At the PBEsol level, Sc6HgAlC2 [P4/mmm] (-2.25% biaxial strain in the (001) plane) shows a lattice constant a of 4.360 Å, a lattice parameter c of 9.083 Å, a ρ of 5.013 g/cc, a mean nearest-neighbour distance of 2.379 Å, a shortest Hg–neighbor distance in the first coordination shell of 3.083 Å and a distance from Hg to its farthest first-shell neighbor of 3.167 Å.
At the PBE level, MgCdSSe [P3m1] shows an effective mass of electrons of 0.16 mₑ.
At the PBE level, 2H-SiC [P6_3mc] (+2.4% axial strain in the [1-100] direction) shows a computed energy band gap of 2.3 eV. Experimentally, unstrained SiC (2H, P63mc) has a band gap of 3.35 eV (indirect).
According to PBE, PbSiCSn [P3m1] (remark: doubtful: it includes the strain energy of another functional's geometry) has an enthalpy of formation of 0.5 eV per atom.